Simulation summary

Q: What does rev-vdW-DF2 give for the band of the Si-O stretch of OH bonded to Hf and Si (one mode per cell) at the reacting site before the step O-H* + O-Hf(OMe)3* → (O)2Hf(OMe)2* + MeOH (earlier: Hf(OMe)4 monomer binds at O-H and loses OMe as MeOH) on a-SiO₂ terminated by OH at an areal density of 4.1 nm⁻² (1.5 nm² per periodic cell) (remark: such values missed their lab check in r2SCAN+rVV10; one small patch, and a learned potential made the glass)?
A: The band position (harmonic approximation) is 833 cm-1.